Calculations on a V_O–F pair near the monoclinic HfO2(001)/amorphous SiO2 heterointerface (0.6 Å into the amorphous SiO2 from interface 1) with r2SCAN meta-GGA (remark: one site in one model; shallow levels aren't counted; includes a wider rearrangement of the stack; its depth differs with its charge) yield a stable charge state (EF at VBM of monoclinic HfO2) of 1 e and a stable charge with the Fermi level at the CBM of monoclinic HfO2 of -1 e.